DFT results

[DFT-r2SCAN] rhombohedral Cu5Ge [R32]: photon-energy span of the hyperbolic band = 0.00 eV, C* = 5, CIELAB L* = 86, CIE a* = 1, CIE b* = 4, minimum ħω_p over polarizations = 6.27 eV
[DFT-HSE06] rhombohedral O6RbW2 [R3m]: calculated band-gap energy = 0.40 eV
[DFT-r2SCAN] rhombohedral Li2Mg15Sr2(10-11) [R-3m]: surface energy = 0.69 J/m²
[DFT-r2SCAN] ScMn6Si6 [P6/mmm], (10-11) surface: surface energy = 2.00 J/m²
[r2SCAN+rVV10] orthorhombic LiSbYb [Pnma]: volumetric mass density = 7.20 g/cm3, decomposition energy (negative if stable) = -67 meV per atom, cohesive energy Ec = 3.28 eV/atom, DOS at EF = 0.30 per eV per atom
[DD-r2SCANH with spin-orbit coupling] rhombohedral In6O13Ti2 [R-3]: difference between the lowest direct and fundamental band gaps (E_dir − Eg) in DD-r2SCANH = 0.00 eV
[Boltzmann equation in the hybrid HSE06] zinc-blende AlN: relative coherence contribution to the lattice thermal conductivity at 300 K (BTE, HSE06) = 0.57 %, max/min LTC anisotropy at 300 K (DFT-HSE06 + BTE) = 1.00, min. principal κL (300 K, BTE, HSE06) = 313.63 W/m-K, average phonon linewidth-to-frequency ratio at 300 K from the Boltzmann transport equation with HSE06 = 0.18 %, HSE06 lattice thermal conductivity κ_lat at 300 K, averaged over x, y and z = 313.6 W/m-K [observed: AlN (phase not stated): thermal conductivity 266 W/(m K) (ceramic, 293 K, sintered with Y2O3 96 h at 1900 C, no grain boundary phase left, 0.04 wt% O, laser flash)]
[DFT-r2SCAN] trigonal Cd3STe2 [P3m1]: V/N = 31.8 A^3/atom
[DFT-r2SCAN] monoclinic Bi2La3Te [C2/m]: ΔHf = -1.51 eV/atom
[DFT-r2SCAN] cubic GaSe8Ta4 [F-43m]: volumetric mass density = 8.32 g/cm3, decomposition energy (negative if stable) = 6 meV per atom, cohesive energy Ec = 5.10 eV/atom
[HSEsol] Ba3WN4 [Pbca]: calculated band-gap energy = 2.87 eV
[Boltzmann equation in r2SCAN+U] triclinic GeMnO14P4 [P1], temperature: 300: mean phonon Γ/ω at 300 K (r2SCAN+U BTE) = 1.24 %, off-diagonal share of the phonon thermal conductivity at 300 K in an r2SCAN+U BTE calculation = 4.59 %
[DFT-r2SCAN] orthorhombic Ba6Bi6O17 [Immm]: ΔHf = -1.96 eV/atom
[r2SCAN, with independent particles] tetragonal Co5Ga2Mn [P4/mmm]: k (film, λ = 193 nm) = 1.70, n (film, λ = 193 nm) = 1.75
[r2SCAN+rVV10] orthorhombic Se5Y2 [Cmcm]: modulus of rigidity = 32 GPa, modulus of elasticity in tension = 82 GPa
[DFT-HSE06] Sr3Ga2O6 [I4/mmm]: static εr = 16.2
[rev-vdW-DF2] rhombohedral Br2STh2 [R-3m]: net magnetization = 0.00 μ_B/atom
[an optimally tuned hybrid with spin-orbit coupling] hexagonal HISeSr [P63mc]: calculated band-gap energy = 5.57 eV
[Boltzmann equation in PBEsol] tetragonal As4BeSi2Zn [I-4], temperature: 300, grain: 20: PBEsol-BTE ⟨κ_lat⟩ at 300 K = 35.01 W/m-K, lowest directional κL at 300 K from the PBEsol phonon Boltzmann transport equation = 31.91 W/m-K, max/min anisotropy ratio of κ_lat at 300 K from Boltzmann transport calculations using the PBEsol functional = 1.15, average fractional linewidth Γ/ω at T = 300 K from the phonon BTE with PBEsol force constants = 0.44 %, ratio of off-diagonal to total phonon thermal conductivity at 300 K in a PBEsol BTE calculation = 0.16 %, average lattice thermal conductivity for a grain size of 20 nm at 300 K (BTE, PBEsol) = 4.26 W/m-K
[phonons alone in r2SCAN, at 300 K] monoclinic CTaV2 [C2/m]: mean free path of conduction electrons at 300 K with the r2SCAN meta-GGA = 4.6 nm
[DFT-PBEsol] cubic GaRh2Ta [Fm-3m]: net magnetization = 0.00 μ_B/atom
[DFT-r2SCAN] tetragonal FeMn3(112) [P4/mmm]: surface energy = 2.13 J/m²
[r2SCAN+rVV10] monoclinic Cu3GaIn2Se6 [C2]: modulus of rigidity = 25 GPa, modulus of elasticity in tension = 68 GPa
[DFT-r2SCAN] orthorhombic Os3Sc2Ta(100) [Cmmm]: surface energy = 2.73 J/m²